Calculated properties

Sc2TaNbN4 [P-6m2, no. 187]; PET-MAD-S 1.6 (machine-learned potential); lowest optical phonon at the zone centre (negative if imaginary) 119.4 cm⁻¹